First-principles data

| Compound | Symmetry | System | Functional | Remark | Result |
|---|---|---|---|---|---|
| Rh_2 on clean Ge(100)-p(2×2) with buckled dimers | - | lowest-energy structure found, surface reactions included | rev-vdW-DF2 | the same calculation in r2SCAN+rVV10 missed its lab check; may include a change of the surface itself; an atom lies within the surface; it reacts with the surface, and a lower structure may well be missing | energy per atom relative to the bulk metal 0.17 eV; binding energy per atom against free atoms (positive if bound) 5.94 eV |
| Si(100)(2×1) with 0.5 ML OH and 0.5 ML H paired on each dimer, with OH confined to one side of the row | - | C atom (in C6H10; bonded to 2 H and 2 C; one of 2 alike) of reacted 3-hexyne (inserted into a surface Si-Si bond), adsorbed at an areal density of 0.85/nm² | HSE06 ΔSCF on r²SCAN+rVV10 geometries | other products may be lower | core-level C 1s binding energy (from the vacuum level of the adsorbate-free surface, calibrated to one measured line) 289.37 eV |
| H⁺ release from aqueous [Sn(OH)3(H2O)3]⁺ to form dissolved [Sn(OH)4(H2O)2] | - | - | PBE0-D3(BJ)/SMD//B3LYP-D4 with 12 explicit outer waters | the same calculation in ωB97M-V/SMD missed its lab check; the method's mean absolute error on like measurements is 2.2 log units; a structure keeps a stray imaginary mode | pKa at 25 °C 3.4 |
| amorphous SiO2 surface with an OH density of 4.1 nm⁻² | - | reaction O-H* + Ru(EtCp)2 → O-Ru(EtCp)* + EtCpH (Ru(EtCp)2 = bis(ethylcyclopentadienyl)ruthenium) at a full inhibitor layer of butyl(dimethylamino)dimethylsilane (bound by SiMe2(nBu)(NMe2) + H* → SiC6H15* + C2H7N; 2.1 per nm²), less one molecule per cell,, 1.45 nm² supercell, gas pressure 10 Pa | transition-state theory on rev-vdW-DF2//r²SCAN+rVV10 | not checked against measurements; an unconfirmed saddle; one patch of a glass that a learned potential made; the slab has a lower form; with estimated vibrations | Arrhenius activation energy of the reaction from the adsorbed state (250 °C) 1.95 eV; log10 of the rate constant of the reaction from the adsorbed state in s⁻¹ (250 °C) -6.8; log10 of the reverse rate constant in s⁻¹ (250 °C) 8.5; log10 of the reaction probability per collision (250 °C) -19.9 |
| amorphous Al2O3 surface with an OH density of 7.2 nm⁻² | - | reaction [C5H9O2]* + MoCl5 → Cl* + [C5H9O2]MoCl4 at a full inhibitor layer of pivalic acid (bound by tBuCOOH + OH* → C5H9O2* + H2O; 3.6 per nm²), less one molecule per cell,, 1.11 nm² supercell, gas pressure 10 Pa | transition-state theory on HSE06-D3(BJ)//r²SCAN+rVV10 | not checked against measurements; from a constrained structure, not a true saddle; one patch of a glass that a learned potential made; the slab has a lower form; with estimated vibrations | log10 of the rate constant of the reaction from the adsorbed state in s⁻¹ (400 °C) -0.1 |
| Au | Fm-3m | Pt on Au's site | RPBE + defect scattering theory | spin-orbit coupling would change it | residual resistivity in the dilute limit 0.686 μΩ cm per at.% |
| Nb substituting for Ga at the 180° domain wall on (10-10) in wurtzite GaN | - | zigzag IDB*, defect charge +2 e, 1 defect/99 Å² of domain wall, wall constrained to stay flat while moving | PBEsol on r²SCAN+rVV10 geometries | not checked against measurements | barrier for the same area of wall without the defect 3.305 eV |
| a free-standing (100) film of 6 cation layers cut from monoclinic (P21/c) HfO2 | - | with 1 NH3 taken up on each face per 27 Å² cell | one-shot HSE06 on r²SCAN+rVV10 orbitals and geometries | not checked against measurements; sensitive to the arrangement of H | change in ionisation energy from the bare film (from the bulk band edge, mean of both faces) -2.08 eV |
| monoclinic ZrO2 | P21/c | Ge on Zr's site, charge -1, spin 1/2, about C1 symmetry, nucleus: O with 3 Zr at 2.10 to 2.20 Å, 2.47 Å from the atom with the most spin | r²SCAN on HSE06 geometries | this charge is never the stable one; in a test radical the isotropic part was over 25% off the all-electron value | isotropic ¹⁷O hyperfine coupling a -36.1 MHz; axial ¹⁷O hyperfine coupling b (A∥ = a + 2b) -7.73 MHz |
| clean tungsten (110) surface | - | reaction C6H6N* + H2 → aniline + H* at a full inhibitor layer of aniline (bound by aniline → C6H6N* + ½ H2; 2.0 per nm²), 1.48 nm² surface unit cell | RPBE//r²SCAN+rVV10 | r2SCAN+rVV10 missed its lab check on layers' densities and losses; a barrierless path may exist; includes a rearrangement of the surface; the adsorbed molecule has a nearly broken bond; the saddle covers only part of the step | activation barrier (from the adsorbed state) 0.19 eV |
| amorphous TiO2 surface with an OH density of 4.1 nm⁻² | - | reaction O-H* + Ru(EtCp)2 → O-Ru(EtCp)* + EtCpH (Ru(EtCp)2 = bis(ethylcyclopentadienyl)ruthenium) at a full inhibitor layer of acetylacetone (enol) (bound by Hacac + OH* → C5H7O2* + H2O; 2.0 per nm²), less one molecule per cell,, 1.46 nm² surface unit cell | ωB97M-V//r²SCAN+rVV10 | not checked against measurements; one patch of a glass that a learned potential made | transition-state energy (relative to the separated reactants) 1.82 eV; activation barrier (from the adsorbed state) 2.91 eV; reaction energy (from the separated reactants to the adsorbed products) 0.52 eV; reaction energy (from the separated reactants to the separated products) 1.50 eV |
| BHBr(ads) → BH(ads) + Br(ads) on the Mo(110) surface | - | - | harmonic transition-state theory on r²SCAN+rVV10//rev-vdW-DF2 | the same calculation in rev-vdW-DF2 missed its lab check on barriers | log10 of the forward rate constant in s⁻¹ (200 °C) 11.7; log10 of the forward rate constant in s⁻¹ (300 °C) 11.8; log10 of the forward rate constant in s⁻¹ (400 °C) 11.9; log10 of the backward rate constant in s⁻¹ (300 °C, per site at unit coverages) 2.9 |